Computed values

MACE-MPA-0 (machine-learned potential) gives Ga2Al3P4As in R3m, rhombohedral a mean atomic volume of 21.3 A^3/atom.

PBEsol predicts that ZrV3O8 in C2/m (-3% uniaxial strain along [010]) has a lattice constant a of 9.237 Å, a b of 5.738 Å, a length of lattice vector c of 4.670 Å, a ρ_calc of 4.993 g/cm^3, an average nearest-neighbor distance of 1.912 Å and a shortest Zr nearest-neighbour distance of 2.056 Å.

LDA gives VSe2 in Pa-3, cubic a DOS near E_F (about ±0.4 eV) of 0.862 states/eV per atom, a spin polarization near the Fermi level of 19.08 % and a largest local spin magnetic moment μ_spin of 2.146 Bohr magnetons.

PET-OMat-S (machine-learned potential) predicts that PbHfNSb in P3m1, trigonal has a mean atomic volume of 24.1 A^3/atom.